First-principles data

[DFT (PBEsol)] BaPdZn2 (R-3m): lowest optical phonon at the zone centre (negative if imaginary) = 52.76 cm⁻¹, resistivity from phonons at 300 K (in the basal plane) = 24.59 μΩ cm, resistivity from phonons at 300 K (along c) = 90.28 μΩ cm, electron-phonon coupling constant λ = 0.621, electrons' mean free path at 300 K = 4.724 nm